DFT results

TaN in P-6m2, S trapped at a vacancy of Ta, S next to 2 N by r2SCAN+rVV10 on rescaled r2SCAN geometries (remark: not checked against measurements; the small cell strains the interstitial, raising its energy) -> binding energy of interstitial S to the vacancy (positive if they attract, without zero-point energy) 4.18 eV, binding energy of interstitial S to the vacancy (positive if they attract, with zero-point energy from r2SCAN) 4.22 eV
Al3 Ru2 in I4/mmm, S bound to the Ru vacancy, S next to 4 Ru and 5 Al, one Al atom moved from its own site to a site of Ru by RPBE on rescaled r2SCAN geometries (remark: not checked against measurements) -> binding energy of interstitial S to the vacancy (positive if they attract, without zero-point energy) 2.93 eV, binding energy of interstitial S to the vacancy (positive if they attract, with zero-point energy from r2SCAN) 2.95 eV
Al1 Ni3 in Pm-3m, S bound to the Al vacancy, S next to 12 Ni by r2SCAN (remark: not checked against measurements; run without spin, though r2SCAN would give the crystal moments) -> binding energy of interstitial S to the vacancy (positive if they attract, without zero-point energy) 2.99 eV, binding energy of interstitial S to the vacancy (positive if they attract, with zero-point energy) 3.05 eV